NH$_3$ adsorbed at the bare (10$\bar{1}$0) facet of AlN, associative (non-dissociative) adsorption at 1.08 nm⁻² / r2SCAN+rVV10 / shortest bond from adsorbate N to surface Al: 1.99 Å / shortest hydrogen bond (N-H···N, from the adsorbate's H to the acceptor): 1.86 Å / largest change in N-H bond length on adsorption: 0.045 Å
CH$_3$N on the mixed aluminum/nickel-terminated NiAl (110) surface / rev-vdW-DF2 / shortest bond from adsorbate N to surface Al: 1.90 Å / shortest bond from adsorbate N to surface Ni: 1.99 Å / C-H bond length within the adsorbate: 1.10 Å / C-N bond length within the adsorbate: 1.47 Å